DFT results

At the r2SCAN on HSE06 geometries level, a nearest-neighbor N_{O}–La_{Hf} pair in monoclinic HfO2 in P21/c, monoclinic (charge -1, spin 1/2, on the O site with 4 Hf at a mean 2.20 Å, about C1 symmetry, nucleus: La with 6 O at 2.23 to 2.44 Å and 1 N at 2.42 Å, part of the defect, 2.42 Å from the atom with the most spin) (remark: this charge is never the stable one) shows a Voronoi atomic spin population ρ of 0.054 electrons.
At the r2SCAN on HSE06 geometries level, a nearest-neighbor F_{i}–Ti_{Si} pair in 4H-SiC in P63mc, hexagonal (4H polytype, charge 0, spin 1/2, on the quasi-cubic site of Si, about Cs symmetry, nucleus: Si with 4 C at 1.83 to 1.91 Å, 3.23 Å from the atom with the most spin, mean of 2 alike) (remark: this charge is never the stable one) shows a Voronoi atomic spin population ρ of 0.007 electrons.